## K3IrCl7 (Cm)
r2SCAN+rVV10 results
hole effective mass along [010]: 2.4 m₀
mh* (∥ a): 4.5 m₀

## Sr8MgMn6O20 (P1)
r2SCAN+U results
mh* (∥ a): 28 m₀